| crystal | space group | theory | effective mass of electrons [m_0] |
|---|---|---|---|
| SrBaLiO₆At | F4̄3m | MN15-L | 0.50 |